First-principles data

With DFT (r2SCAN), we obtain for orthorhombic ordered Mg0.5Zn0.5CN2 (I212121) (remark: doubtful) a reciprocal of the direction-averaged inverse hole effective mass of 2.082 m0.